Computed values

DFT (r2SCAN) gives the (100) surface plane of Ga<sub>2</sub>Y<sub>2</sub>Mg [P4/mbm, tetragonal] (14.6 Å thick film) a calculated energy band gap of 0.00 eV. MACE-MPA-0 (machine-learned potential) gives the (110) surface plane of ZnRuMnV [F-43m, cubic] (8.3 Å thick film) a surface energy of 1.80 J m-2. rev-vdW-DF2 gives a neutral vacancy on the selenium sublattice (site 4 of 7) in ordered HfS<sub>0.25</sub>Se<sub>1.75</sub> [P3m1, trigonal] (supercell size: 36 atoms, reference: pure elements) (remark: doubtful) a defect formation enthalpy ΔH<sub>f</sub> of 3.62 eV. hybrid DFT (HSE06) predicts that the (010) surface of K2VCl3F [Immm] (7.3 Å film) (remark: not the ground state) has a mean distance to the closest neighbouring atom of 2.559 Å, a film thickness (nucleus to nucleus) of 5.111 Å and a shortest interatomic contact of 2.080 Å. rev-vdW-DF2 gives a neutral vacancy on the silicon sublattice in WHfSi [Pnma, orthorhombic] (24-atom supercell) a density of electronic states g(E) within roughly 0.4 eV on either side of the Fermi level of 0.448 states/eV per atom. DFT (r2SCAN) predicts that strontium incorporated on the calcium sublattice (site 2 of 2) in two-layer pseudowollastonite (monocalcium silicate) [C2/c, monoclinic] (on 1 of 6 sublattice sites) has a calculated max. energy gap near E<sub>F</sub> of 5.422 eV and a calculated E<sub>LUMO</sub> − E<sub>HOMO</sub> of 5.422 eV. DFT (r2SCAN) gives Cd<sub>3</sub>MgSeTe<sub>3</sub> [Pm, monoclinic] a formation energy of -0.73 eV/atom. r2SCAN+D3(BJ) gives a neutral zinc-on-magnesium antisite (site 1 of 2) in Zn<sub>4</sub>Mg<sub>2</sub>SSe<sub>5</sub> [P3m1, trigonal] (48-atom supercell) a calculated max. energy gap near E<sub>F</sub> of 2.169 eV and a calculated E<sub>LUMO</sub> − E<sub>HOMO</sub> of 2.169 eV.